Simulation summary

## Li11Ti5O16 (P-1)
DFT-r2SCAN results
theoretical VBM–CBM gap: 2.70 eV